DFT results

Formula & Symmetry & System & Method & Remark & Result \\
\hline
CHCC surface species on a NiAl(100) slab with aluminum termination & - & - & optB88-vdW//rev-vdW-DF2 & the same calculation in rev-vdW-DF2 missed its lab check & formation energy ΔE_f with respect to gaseous CH4 and H2 3.41 eV \\
Pt(111)/a-HfO2/Pt(111) & - & added N atom (bonded to 3 Pt at 1.96 to 1.98 Å and 1 Hf at 2.22 Å; 0.9 Å outside the electrode's outer plane) at interstitial N (0.9 Å outside the electrode's outer plane) in a stack & r²SCAN ΔSCF & atoms' shifts narrowly missed their lab check; one small model of the interface; the stack has a lower, rebuilt form; the oxide's binding energies are probably too high & N 1s core-electron binding energy (CEBE) from the Fermi level, with one-line calibration to experiment 397.30 eV \\
monoclinic Ga2O3 & - & Er substitutional on Ga (ErGa), octahedral Ga site, neutral & PBEsol (partly with r²SCAN force constants) + T-matrix & not checked against measurements & lowest frequency of resonant phonon scattering, identified from phase shifts, sharp or broad 1.9 THz \\
a shorted capacitor of tetragonal (P4mm) PbZr0.5Ti0.5O3 (001) between Pt(001) electrodes & - & 16 cation planes thick, ending in (Zr,Ti)O2 below and PbO above, ordered alloy, fcc Pt strained to fit the film, abrupt single-domain model, polarized away from the top interface, at the interface that the polarization points toward & r²SCAN+rVV10 & not checked against measurements & interfacial separation (outermost film cations to first electrode plane) 2.14 Å; first-layer buckling of the electrode 0.17 Å; total Bader charge in the interface-side half of the electrode slab -2.40 e/nm²; Bader atomic charge averaged over the film's outermost O atoms -1.22 e; z(outermost O) − z(outermost cations) in the film (z pointing outward) -0.18 Å \\
N,N'-dimethylacetamidinate adsorbates on the Al/Ru-terminated RuAl(110) surface & - & 1.77 nm² cell, Me-amd: N,N'-dimethylacetamidinate & optB88-vdW//rev-vdW-DF2 & not checked against measurements & Ē_f per adsorbate (θ = 0.6 nm⁻², zero of energy: CH4(g), NH3(g), H2(g)) 2.70 eV; Ē_f per adsorbate (θ = 1.1 nm⁻², zero of energy: CH4(g), NH3(g), H2(g)) 2.61 eV; Ē_f per adsorbate (θ = 1.7 nm⁻², zero of energy: CH4(g), NH3(g), H2(g)) 2.55 eV; Ē_f per adsorbate (θ = 2.3 nm⁻², zero of energy: CH4(g), NH3(g), H2(g)) 2.60 eV; Ē_f per adsorbate (θ = 2.8 nm⁻², zero of energy: CH4(g), NH3(g), H2(g)) 2.66 eV; Ē_f per adsorbate (θ = 3.4 nm⁻², zero of energy: CH4(g), NH3(g), H2(g)) 2.77 eV \\
trigonal Ni2Al3 & P-3m1, #164 & Cu substitutional on Al (CuAl), the lowest of the inequivalent sites & PBEsol on r²SCAN geometries & not checked against measurements & heat of solution of copper (references: bulk Cu and bulk Al) 1.30 eV \\
amorphous In2O3 & - & O atom (bonded to 3 In; 2.72 Å from the defect) at interstitial H (charge +1; as a hydroxyl; nearest metals In at 2.6 Å, In at 2.7 Å, In at 2.8 Å, In at 2.9 Å and In at 2.9 Å) & DFT-r2SCAN & such values missed their lab check; a learned potential made the glass & ¹⁷O quadrupolar coupling constant C_Q 5.03 MHz; electric field gradient asymmetry parameter 0.52 \\
wurtzite GaN & P63mc & Ca on Ga's site next to interstitial H, charge 0, atom: N with 1 H at 1.02 Å, 3 Ga at 2.00 to 2.01 Å and 1 Ca at 2.28 Å, 1.0 Å from the defect & HSE06 ΔSCF on r²SCAN geometries & such values missed their lab check & N 1s core-electron binding energy shift (ΔCEBE) relative to the pristine lattice 0.94 eV \\
S_Si point defect near the SiO2/Si(001) interface & - & 4.0 Å into the Si from interface 1 & DFT-HSE06 & one site in one model; shallow levels aren't counted & equilibrium charge state at E_F = E_VBM of Si 2 e; q at E_F = E_CBM of Si 0.00 e \\
antiparallel bilayer of GaSe-type AlSe on ZrS2 in AbC CbbC stacking & - & sites lettered from the bottom, anions in capitals, strained to a common lattice & optB86b-vdW & not checked against measurements; sensitive to the choice of valence shells & energy relative to AbC AccA stacking 68.67 meV per unit cell; interlayer spacing d (between the facing atomic planes) 3.621 Å \\
reaction acac* → CH3C(CH)O* + CH3CO* on Co/Si-terminated CoSi2(110) & - & acac: acetylacetonate & harmonic transition-state theory on rev-vdW-DF2 & this method missed its lab check on barriers & log10 of the rate constant of the forward reaction in s⁻¹ at 200 °C 7.5; log10 of the rate constant of the forward reaction in s⁻¹ at 300 °C 8.6; log10 of the rate constant of the forward reaction in s⁻¹ at 400 °C 9.4; log₁₀(k_−1/s⁻¹), reverse step, per site with θ = 1 for each reacting adsorbate, T = 300 °C 6.7 \\
zinc-blende Si0.5Ge0.5 & - & complex formed by H in an interstitial position and a C substitutional on Si (H_i–C_Si), an ordered alloy, charge 0, C3v symmetry, local vibrational mode: the 2nd highest of 4, a bend or wag of H across its bond to C, 2-fold degenerate & HSE06 at r²SCAN's lattice & - & harmonic mode frequency ω (64-site supercell, Brillouin zone sampled at one point) 947 cm-1 \\
CHCCCHCCHO/Ir(100) & - & - & rev-vdW-DF2 & - & adsorbate net charge from Bader charge analysis -1.02 e; adsorption-induced work function shift Δφ for a surface area of 1.19 nm² per adsorbate -0.89 eV; highest harmonic wavenumber of the adsorbate 3036 cm-1 \\
the aqueous cleavage of the Sn-O bond of Sn(OH)-OSnOH (a cluster model of SnO) by HF2⁻ & - & 3 further explicit waters, etchant at 1 mol/L, a path on which the metal first binds the new group & r²SCAN-D4/SMD//B3LYP-D4 & this method missed its lab check; the change with temperature is unreliable; rough, as its top isn't a saddle; the metal has fewer neighbors than in many solids, so may react far more easily than its film; the metal may hold too few waters; ωB97M-V's barriers on metals are below measured ones; forms with a further bridge, which can be much lower, were left out & per-bond log10 TST rate (rate in s⁻¹) for 1 M etchant at T = 80 °C 9.0 \\
an interstitial O2 molecule in amorphous Ga-Zn oxide (Ga:Zn = 2:1) & - & at a site beside a void where it rests at charge 0 as a triplet O2 molecule, with O bonded to no metal, and O bonded to no metal & DD-PBE0 & a learned potential made the glass; not checked against measurements, and a related check on crystals missed; one site in one model & effective two-electron correlation energy (U_eff) -0.70 eV \\
bulk ZnO (P63mc) in which vanadium occupies 2.78% of the zinc positions (impurity density 1.2×10²¹ cm⁻³) & - & periodic array of neutral dopants, at the undoped r2SCAN lattice, no spin-orbit coupling & TASK on r²SCAN geometries & not checked against measurements; one dopant per cell can't show mixed charge states & free-electron-to-donor ratio n/N_D 1 \\
bare Ni(111) & - & ordered monolayer of the phosphonic acid C6H7O3P (R-PO(OH)2 → RPO3H* + ½ H2, R = phenyl) & r²SCAN+rVV10 on rev-vdW-DF2 geometries & not checked against measurements; a small difference, which magnifies errors & incremental reaction energy per added molecule (3.21 → 3.85 nm⁻², negative if exothermic) -3.1 eV; incremental reaction energy per added molecule (3.85 → 4.81 nm⁻², negative if exothermic) -1.5 eV \\
H-terminated Ge(111) & - & reaction GeH3SiH3(g) + H* → SiH3* + GeH4(g) (exchange with a surface group; the two bonds swap partners) at a surface Ge atom, 1.25 nm² cell & transition-state theory on r²SCAN+rVV10 & not checked against measurements & lg(r/s⁻¹) per free surface site, gas → TS, 1 Torr, 300 °C -14.7; lg(r/s⁻¹) per free surface site, gas → TS, 1 Torr, 400 °C -12.1; lg(r/s⁻¹) per free surface site, gas → TS, 1 Torr, 500 °C -10.2; common logarithm of the rate constant in s⁻¹ for the adsorbed reactant to cross the barrier at 300 °C -5.6; common logarithm of the rate constant in s⁻¹ for the adsorbed reactant to cross the barrier at 400 °C -2.9 \\
F occupying the oxygen site in amorphous 3:1:2 In-Ga-Zn oxide & - & at an O site originally bonded to Zn at 1.94 Å, Ga at 1.95 Å, Zn at 2.06 Å, In at 2.24 Å, Fermi level at the conduction band minimum, against ½F2 and ½O2 & DFT-HSE06 & a learned potential made the glass; not checked against measurements; one site in one model; may include the glass's own relaxation; includes a lasting rearrangement of the glass & formation energy in charge state +1 -1.42 eV \\
amorphous ternary oxide containing indium and zinc in a mole ratio of 2 to 1 & - & In atom (with a share of the trapped electrons; neighbours O at 2.14, 2.21, 2.22 and 2.32 Å; nearest metal In at 2.97 Å; 3.24 Å from the defect) at interstitial H (charge -1; as a hydroxyl; nearest metals Zn at 2.5 Å, Zn at 2.6 Å, In at 2.7 Å, In at 2.8 Å and In at 2.9 Å) & LAK ΔSCF on r²SCAN geometries & not checked against measurements; a learned potential made the glass; metals trap two of the electrons, and in HSE06 such forms are almost never as stable as charge +1; includes a lasting rearrangement of the glass; without the cell's charged background, about 0.2 eV higher per unit of positive charge & In 3d binding energy relative to the average for indium in the defect-free film -0.05 eV \\
polar orthorhombic (Pca21) Hf0.5Zr0.5O2 with Sc on 6.25% of the cation sites and H on 3.12% of the anion sites & - & stress-free, one quasi-random Hf15Zr15Sc2O62H2 cell & r²SCAN+rVV10 & not checked against measurements & mean electronic dielectric constant 4.90 \\
cubic Mo3Si & Pm-3n, #223 & W substitutional on Mo (WMo), rich limits set by the pure elements or spontaneous vacancies, ignoring other compounds & PBEsol on r²SCAN geometries & not checked against measurements & solution energy of W under Mo-rich conditions, relative to bulk W 0.34 eV; solution energy of W under Si-rich conditions, relative to bulk W -0.15 eV \\
MgO & - & complex formed by a N substitutional on O and a Ga substitutional on Mg (NO–GaMg), charge 0, atom: Ga with 1 N at 1.92 Å and 5 O at 2.10 to 2.11 Å, part of the defect & DFT-r2SCAN & - & ground-state q_Bader(Ga) 1.81 e \\
sapphire (Al2O3) & - & Au substitutional on Al (AuAl), charge +1, spin 1/2, about C1 symmetry, nucleus: Al with 6 O at 1.82 to 2.02 Å, 2.86 Å from the atom with the most spin & DFT-HSE06 & - & ²⁷Al quadrupolar coupling constant -2.47 MHz; asymmetry parameter η 0.50; Voronoi spin population of the atom -0.003 electrons; integrated s spin density inside the atomic PAW sphere -0.001 electrons; integrated p spin density inside the atomic PAW sphere -0.001 electrons; d-orbital spin population in the atom's PAW sphere -0.001 electrons \\
metathesis reaction RuOF4 + SiH2Cl2 → RuOClF3 + SiH2ClF in the gas phase & - & - & ωB97M-V//ωB97X-D3(BJ) & not checked against measurements & ΔH_r(T = 298 K) -81.2 kJ mol⁻¹; Gibbs free energy change for the reaction at 100 °C and 1 bar -87.0 kJ mol⁻¹; Gibbs free energy change for the reaction at 200 °C and 1 bar -88.5 kJ mol⁻¹; Gibbs free energy change for the reaction at 300 °C and 1 bar -90.0 kJ mol⁻¹; Gibbs free energy change for the reaction at 400 °C and 1 bar -91.5 kJ mol⁻¹ \\
vitreous GeSe2 & - & one N2 molecule, at one cell's bottleneck, centred 2.02 Å from the nearest atom of the undisturbed glass, closest contact N to Se 3.01 Å & r²SCAN+rVV10 & a learned potential made the glass & length of the jump through the saddle point 6.2 Å; maximum net displacement of a glass atom in the jump over the barrier 0.9 Å; E_TS − E(shallower site) for that single hop at coarser settings 0.10 eV; single-hop migration barrier from the deeper site (coarser settings) 0.82 eV \\
amorphous ternary oxide containing indium and gallium in a mole ratio of 2 to 1 & - & O atom (bonded to 3 In and 1 Ga at 1.84 to 2.34 Å), defect-free, quenched sample 6 & HSE06 on r²SCAN geometries & such values missed their lab check; a learned potential made the glass & ¹⁷O quadrupolar coupling constant C_Q -2.99 MHz \\
ZnF2 (110) & - & reaction Zn(THF)* + 2 F* → Zn vacancy + ZnF2(THF)(g) at a top Zn atom (originally bonded to 5 F), 1.65 nm² cell & ωB97M-V//r²SCAN+rVV10 & not checked against measurements & E_des(etch product) 4.48 eV \\
cubic ordered Ga0.25Al0.75P & P-43m, #215 & Pb substitutional on Al (PbAl), an ordered alloy & DD-RSH-CAM & a lower state may be missing; a charge may not be stable; a further charge may be stable; this method missed its lab check & q_min (lowest stable charge state) -1 e \\
rutile SnO2 & - & Hg substitutional on Sn (HgSn), in its lowest form at each charge & DFT-r2SCAN & the supercell may bias an open shell's anisotropy; not checked against measurements & dE_f/dε_∥ ((001) biaxial strain, tension positive, charge state -1, E_F = E_VBM) -64 meV/%; dE_f/dε (uniaxial stress ∥ [100], tensile ε > 0, q = -1, E_F = E_VBM) -13 meV/% \\
fluorine-doped silicate glass (SiOF) with 7 at% F (Si36F8O68 supercell) & - & reaction Si-O + H2S → Si-SH + H-O of one molecule with one Si-O bond, at one 1.63 Å bond picked for a low product, with the attacked Si bonded to 4 O, and the leaving O to 2 Si at an angle of 128° to the bond, at the transition state & r²SCAN+rVV10 & the glass is a bond-switching model & net charge on the attacked Si by Bader partitioning 3.17 e; QTAIM charge of the leaving O atom -1.51 e; Bader charge of the molecule-derived S -0.61 e; Bader charge of the transferred hydrogen 0.66 e \\
Br-covered Nb(110) at a coverage of 13.0 Br atoms/nm², starting from the clean surface & - & removal of one surface atom as NbBr3(g), 0.92 nm² cell & r²SCAN+rVV10 & not checked against measurements; a rebuilt layer, which a real surface needn't reach; an upper bound & removal energy at the easiest site found, with any ligands taken from the surface 1.07 eV \\